Calculated properties

| Compound | Symmetry | Case | Functional | Remark | Calculated bandgap energy [eV] |
|---|---|---|---|---|---|
| CoNiSn4 | R-3m, #166 | - | DFT (r2SCAN) | - | 0.00 |
| K2TiF4Cl2 | C2/m, #12 | - | DFT-PBEsol | - | 3.34 |
| BeGePAs | I2_12_12_1, #24 | - | DFT (LDA) | - | 0.65 |
| Cd2Zn2S3Se | Pm, #6 | cell parameters taken from Mg2Zn2S3Se | HISS+SOC | - | 3.00 |
| AsPS3 | Pc | - | MS-PBEl | - | 2.43 |
| TaRhCo | P6_3/mmc, #194 | +3% biaxial strain parallel to (0001), zero out-of-plane strain | WC | - | 0.00 |
| Ta6C3N | R3, #146 | - | OFR2 | - | 0.00 |
| Pb2MgSnSe4 | P2/m, #10 | under uniaxial strain of +2.25% in the [010] direction, other dimensions fixed | hybrid DFT (HSE06) | - | 0.29 |
| Se4O9 | R-3, #148 | - | optB88-vdW | - | 1.37 |
| Ga2GeSe | I-42d, #122 | cell parameters taken from Ga2GeS | DD-r²SCANH | - | 1.72 |
| In2GaAlAs4 | P-4m2, #115 | cell parameters taken from In2GaAlSb4 | DFT-PBEsol | - | 0.00 |
| RbSe | P-6m2, #187 | - | DFT (r2SCAN) | - | 1.06 |
| KNa2PO3S | Cm, #8 | -0.5% (001) biaxial strain | r²SCAN+D3(BJ) | - | 4.71 |
| Hf3Pt2SSe9 | P3m1, #156 | under uniaxial strain of +1% in the [1-100] direction, other dimensions fixed | rVV10 | doubtful: the gap is so narrow that the bands may be crossed or inverted | 0.14 |
| BaCoSiO6 | P312 | on the lattice of BaIrSiO6 | MN15-L | - | 0.23 |
| ScZrBi | P4/nmm, #129 | - | DFT-PBEsol | - | 0.00 |